Crystal	Space group	Theory	Remark	Result
P21/m TiS3(001) on Pm-3m SrZrO3(110)	-	r2SCAN+rVV10 with HSE06 band edges	-	ΔE_v (TiS3 relative to SrZrO3) 1.02 eV; ΔE_c (TiS3 relative to SrZrO3) -2.75 eV
face-centered cubic Pt (111)/orthorhombic Ag2SO4 (001)	-	r2SCAN+rVV10	this method failed a lab check: work of separation	separation work 1.29 J/m^2
cubic YP (100)/cubic BaSnO3 (100), lattice match 2	-	r2SCAN+rVV10	-	minimum interfacial distance 2.17 Å; interface dipole Δ -0.0810 eV
In0.3125Ga0.6875As/In0.6875Al0.3125P on In0.25Ga0.75As(001)	-	HSE06 + spin-orbit coupling	-	ΔE_c (In0.6875Al0.3125P relative to In0.3125Ga0.6875As) 0.643 eV; ΔE_v (In0.3125Ga0.6875As relative to In0.6875Al0.3125P) 0.637 eV; calculated energy gap of In0.3125Ga0.6875As 0.809 eV; calculated energy gap of In0.6875Al0.3125P 2.09 eV
SrCuSF	#129	DFT-r2SCAN	-	density ρ 5.01 g/cm^3; formation energy with respect to competing phases -17 meV/atom; cohesive energy 4.68 eV atom⁻¹
cubic TiN (100)/face-centered cubic Pt (100), lattice match 2	-	r2SCAN+rVV10	-	separation work 2.96 J/m^2; minimum interfacial distance 2.17 Å; work function of TiN minus that of Pt -2.92 eV
NaCl-type LiI (100)/chalcopyrite CuInTe2 (110) interface	-	r2SCAN+rVV10 with HSE06 band edges	-	ΔE_v (LiI relative to CuInTe2) -1.73 eV; ΔE_c (LiI relative to CuInTe2) 2.40 eV
cubic TaIr3 (100)/cubic BaTe (100)	-	r2SCAN+rVV10	this method failed a lab check: work of separation	separation work 1.71 J/m^2
Fm-3m KF(100) on P4/nmm WO3(001)	-	r2SCAN+rVV10	-	separation work 0.141 J/m^2; minimum interfacial distance 2.91 Å; interface dipole Δ -0.160 eV
F-43m AlP(110) on P-3m1 Ho2O2Se(01-11)	-	r2SCAN+rVV10 with HSE06 band edges	4f levels left out	ΔE_v (AlP relative to Ho2O2Se) 0.549 eV; ΔE_c (AlP relative to Ho2O2Se) -0.149 eV
junction between CdSe and Mg0.5625Cd0.4375Se, (001) orientation, at the in-plane lattice constant of ZnTe	-	HSE06 + spin-orbit coupling	-	ΔE_c (Mg0.5625Cd0.4375Se relative to CdSe) 0.666 eV; ΔE_v (CdSe relative to Mg0.5625Cd0.4375Se) 0.371 eV; calculated energy gap of CdSe 1.38 eV; calculated energy gap of Mg0.5625Cd0.4375Se 2.42 eV
F-43m TiNiSn(110) on F-43m BAs(110)	-	r2SCAN+rVV10	-	separation work 2.23 J/m^2; minimum interfacial distance 2.09 Å; interface dipole Δ -0.782 eV